Computed values

| crystal | space group | system | theory | remark | surface energy [J/m2] |
|---|---|---|---|---|---|
| La2WMoC3 (lanthanum tungsten molybdenum carbide) | Cm | (010) surface, d_slab = 5.1 Å | HISS | doubtful: it includes the strain energy of another functional's geometry | 1.6 |
| intermetallic Mg2RhAl3 | P6_3/mmc | (10-10) surface, d_slab = 9.1 Å | PBEsol | - | 1.0 |
| Y5ZrN6 (yttrium zirconium nitride) | C2/m | (010) surface, d_slab = 5.1 Å | HSE06 | doubtful: it includes the strain energy of another functional's geometry | 2.5 |
| intermetallic Ba2SnBi2 | Cmc2_1 | (100) surface, d_slab = 7.0 Å | HSE06 | - | 0.5 |
| Hf2Nb2CN3 | P2/m | (110) surface, d_slab = 10.7 Å | PBEsol | - | 2.3 |
| Sr2Au3Ga6 | P-62m | (10-10) surface, 6.8 Å film | AM05 | doubtful: it includes the strain energy of another functional's geometry | 1.0 |
| RuAl6Si2 (ruthenium aluminum silicide) | P-62m | (10-10) surface, d_slab = 17.5 Å | r2SCAN | - | 0.8 |
| CaNi4Sb2 (calcium nickel antimonide) | P4_2/mnm | (100) surface, d_slab = 7.5 Å | MACE-MPA-0 (machine-learned potential) | - | 0.8 |
| Sr2YSbO6 | R-3 | (11-20) surface, d_slab = 11.7 Å | vdW-DF2 | doubtful: it includes the strain energy of another functional's geometry | 1.2 |
| intermetallic TiNb | P4/mmm | (110) surface, d_slab = 9.7 Å | vdW-DF-cx | doubtful: it includes the strain energy of another functional's geometry | 2.3 |
| In3SbTe2 | Immm | (100) surface, d_slab = 4.3 Å | r2SCAN | - | 0.3 |
| Cs2SrMnBr6 (cesium strontium manganese bromide) | P-3m1 | (10-10) surface, d_slab = 6.7 Å | HISS | doubtful: it includes the strain energy of another functional's geometry | 0.1 |
| SrMg2Y | P4/mmm | (110) surface, 13.9 Å film | HSE06 | doubtful: it includes the strain energy of another functional's geometry | 0.7 |
| FeAsSe | P2_1/c | (010) surface, d_slab = 14.5 Å | r2SCAN+rVV10 | - | 1.4 |
| intermetallic Fe4ZnGa | C2/m | (100) surface, d_slab = 10.5 Å | PBEsol | - | 2.7 |
| BiIn3Se6 (bismuth indium selenide) | P2_1/m | (010) surface, d_slab = 4.1 Å | LDA | doubtful: it includes the strain energy of another functional's geometry | 0.3 |
| intermetallic CoCu | R-3m | (10-11) surface, d_slab = 8.5 Å | PBEsol | - | 2.3 |
| intermetallic ScIrGa2 | Cmcm | (110) surface, d_slab = 11.5 Å | HSE06 | doubtful: it includes the strain energy of another functional's geometry | 1.9 |
| UPt3 | P63/mmc | (0001) surface, 5.0 Å film | r2SCAN | doubtful | 1.5 |
| intermetallic GdNiAl | P-62m | (10-10) surface, d_slab = 5.9 Å | PBEsol+SOC | - | 1.5 |
| ordered SrSe0.8Te0.2 | I4/m | (100) surface, d_slab = 9.9 Å | r2SCAN | - | 0.5 |
| intermetallic TaNi4Ga | C2/m | (010) surface, d_slab = 7.8 Å | r2SCAN+rVV10 | doubtful: it includes the strain energy of another functional's geometry | 2.9 |
| ordered Zr0.5Ti0.5As | P6_3mc | (11-20) surface, d_slab = 7.4 Å | PBEsol | - | 1.6 |
| elpasolite-type Cs2NaAlF6 | - | (110) surface, d_slab = 9.1 Å | HSE06 | - | 0.4 |
| Hf5Co4Zn | P4/mmm | (110) surface, 8.9 Å film | r2SCAN | doubtful | 2.1 |
| AuCuSn3 | P-1 | (100) surface, 7.7 Å film | PET-OMat-S (machine-learned potential) | - | 0.5 |
| intermetallic Mg2IrZn2 | C2/c | (001) surface, d_slab = 13.2 Å | PBEsol | - | 1.3 |
| Au6Ag2Ge (gold silver germanide) | Cmmm | (110) surface, d_slab = 13.8 Å | r2SCAN+SOC | - | 0.9 |
| Mg2PdGa3 | P63/mmc | (10-10) surface, 9.0 Å film | GAM | doubtful: it includes the strain energy of another functional's geometry | 0.7 |
| intermetallic Y3AuZn2 | P-3m1 | (11-20) surface, d_slab = 10.0 Å | PBEsol | - | 1.1 |
| VRu3Si2 (vanadium ruthenium silicide) | P4/mmm | (110) surface, d_slab = 6.2 Å | MACE-MPA-0 (machine-learned potential) | - | 2.0 |
| InBi | I4/m | (110) surface, 8.5 Å film | LDA | - | 0.5 |